{"formula": "reaction SO₂(g) → SO(g) + O(g)", "xc": "r2SCAN-D4//ωB97X-D3(BJ)", "remark": "not checked against measurements", "bond dissociation energy D_0 [eV]": 5.42}
{"formula": "the gas-phase dissociation (CF3)2CHOH → CF3CH(O)CF3 + H", "case": "parent molecule: hexafluoroisopropanol", "xc": "B2GP-PLYP-D3(BJ)//ωB97X-D3(BJ)", "remark": "not checked against measurements", "bond dissociation energy D_0 [eV]": 4.60}
{"formula": "the gas-phase dissociation Mg(NHMe)2 → Mg(NHMe) + NHMe", "xc": "ωB97M-V//ωB97X-D3(BJ)", "remark": "not checked against measurements", "bond dissociation energy D_0 [eV]": 3.23}
{"formula": "gas-phase dissociation InH3(PMe3) → InH3 + PMe3", "xc": "PBE0-D3(BJ)//ωB97X-D3(BJ)", "remark": "not checked against measurements", "bond dissociation energy D_0 [eV]": 0.94}
{"formula": "Cu(NH₂)₂(g) dissociating to Cu(NH₂)(g) and NH₂(g)", "xc": "B2GP-PLYP-D3(BJ)//ωB97X-D3(BJ)", "remark": "not checked against measurements; the double hybrid and the other functionals disagree", "bond dissociation energy D_0 [eV]": 1.90}
{"formula": "gas-phase dissociation Ru(EtCp)Et(CO) → Ru(EtCp)(CO) + C2H5", "xc": "B2GP-PLYP-D3(BJ)//ωB97X-D3(BJ)", "remark": "not checked against measurements", "bond dissociation energy D_0 [eV]": 3.16}
{"formula": "GaCl(NH₂)₂(g) dissociating to GaCl(NH₂)(g) and NH₂(g)", "xc": "r2SCAN-D4//ωB97X-D3(BJ)", "remark": "not checked against measurements", "bond dissociation energy D_0 [eV]": 3.53}
{"formula": "the gas-phase dissociation Ga(NCO)2 → Ga(NCO) + NCO", "xc": "r2SCAN-D4//ωB97X-D3(BJ)", "remark": "not checked against measurements", "bond dissociation energy D_0 [eV]": 2.17}